As2Co2Sr(101) slab (I4/mmm, #139), 11.1-Å-thick slab; DFT (PBE); surface energy 0.91 J/m2
AgNiAl (I4mm), (110) surface, 6.4 Å film; DFT (r2SCAN) (remark: doubtful: it includes the strain energy of another functional's geometry); surface energy 1.38 J/m2
ordered ZnS0.5Se0.5(11-20) slab (P3m1, #156), 9.9-Å-thick slab; PBEsol+D3(BJ) (remark: doubtful: it includes the strain energy of another functional's geometry); surface energy 0.72 J/m2
FePd(11-20) slab (R-3m, #166), 4.1-Å-thick slab; MEAM (force field); surface energy 2.00 J/m2
CHf3N2(10-10) slab (P6_322, #182), 14.2-Å-thick slab; DFT (PBE) (remark: doubtful: it includes the strain energy of another functional's geometry); surface energy 3.18 J/m2
GaNbO4 (I-4m2), (100) surface, 3.8 Å film; BLYP (remark: doubtful: it includes the strain energy of another functional's geometry); surface energy 0.43 J/m2
B20 NiSi(001) slab (P2_13, #198), 13.4-Å-thick slab; DFT-LDA (remark: doubtful: it includes the strain energy of another functional's geometry); surface energy 1.15 J/m2
rock-salt INa(110) slab, 11.3-Å-thick slab; PBE+D3(BJ) (remark: doubtful: it includes the strain energy of another functional's geometry); surface energy 0.34 J/m2
Cd3SeTe2(010) slab (Imm2, #44), 6.7-Å-thick slab; DFT (PBEsol); surface energy 0.30 J/m2
beta-I2Pt(001) slab, 6.7-Å-thick slab; DFT (PBEsol); surface energy 0.44 J/m2
Al2NiRh(110) slab (P4/mmm, #123), 10.4-Å-thick slab; DFT-LDA (remark: doubtful: it includes the strain energy of another functional's geometry); surface energy 1.94 J/m2
AgCuI2(11-20) slab (P3m1, #156), 4.3-Å-thick slab; MACE-MPA-0 (machine-learned potential); surface energy 0.04 J/m2